DFT results

Calculations on Ba3NF3 in P2_1/m, #11 with DFT (r2SCAN) yield a volume of 22.8 Å³ per atom.

With r²SCAN+U, we obtain for BaGa2O(PO4)2 in C2, #5 a volume of 13.2 Å³ per atom.